First-principles data

Task: estimate the r2SCAN+rVV10 result for a surface Zr atom (bonded to 6 O, and to N of the adsorbate; 1.2 Å below the adsorbate-free surface's top heavy atom) beside the adsorbed product of the step O-H* + SiH(NMe2)3 → O-SiH(NMe2)2* + HNMe2 on hydroxylated monoclinic ZrO2(-111), with 4.5 bridging OH per nm² (coverage 0.75 per nm²) (remark: the product may have lower forms).
Answer: d_min(Zr–O) 2.07 angstrom, maximum Zr–O bond length 2.25 angstrom and Zr–N(ads) bond length 2.50 angstrom